formula  case  theory  remark  result
amorphous HfO2 with 6.7 OH per nm²  reaction O-[C3H9Si]* + Y(MeCp)3 → O-Y(MeCp)2* + [C3H9Si]MeCp (Y(MeCp)3 = tris(methylcyclopentadienyl)yttrium) at a full inhibitor layer of (dimethylamino)trimethylsilane (bound by SiMe3(NMe2) + H* → SiC3H9* + C2H7N; 2.5 per nm²), less one molecule per cell,, 1.19 nm² cell  r2SCAN+rVV10  a spectator ligand has slipped on or left its metal; one patch of a glass that a learned potential made  Bader charge of the reacting O atom at the transition state -1.40 e; Bader charge of the reacting Si atom at the transition state 2.87 e; Bader charge of the reacting Y atom at the transition state 2.06 e; Bader charge of the reacting C atom at the transition state -0.50 e
bare TiN(100) slab  reaction [C2H5S2]* + MoCl5 → Cl* + [C2H5S2]MoCl4* at a full inhibitor layer of 1,2-ethanedithiol (bound by ethanedithiol → C2H5S2* + ½ H2; 3.4 per nm²), less one molecule per cell,, 1.78 nm² periodic slab model  rev-vdW-DF2//r2SCAN+rVV10  not checked against measurements; in the adsorbed product the ligand only bridges to the surface; other bonds change too; the reference layer relaxed to a lower form  reaction energy with the products still adsorbed, referenced to the separated reactants -3.33 eV
amorphous SiO2 with 4.1 OH per nm²  reaction O-H* + Ru(tmm)(CO)3 → O-Ru(CO)3(tmm·H)* (Ru(tmm)(CO)3 = tricarbonyl(trimethylenemethane)ruthenium) at a full inhibitor layer of (dimethylamino)dimethyl(3,3,3-trifluoropropyl)silane (bound by SiMe2(C2H4CF3)(NMe2) + H* → SiC5H10F3* + C2H7N; 2.1 per nm²), less one molecule per cell,, 1.45 nm² cell, gas at 10 Pa  transition-state theory on optB88-vdW//r2SCAN+rVV10  not checked against measurements; one patch of a glass that a learned potential made; the product can fall back, so it assumes a further step that takes 1 s; the slab has a lower form; with estimated vibrations  log10(r_net / s⁻¹) per site at 150 °C, competing reactions neglected -5.9; log10(r_net / s⁻¹) per site at 250 °C, competing reactions neglected -6.7; log10(r_net / s⁻¹) per site at 350 °C, competing reactions neglected -7.9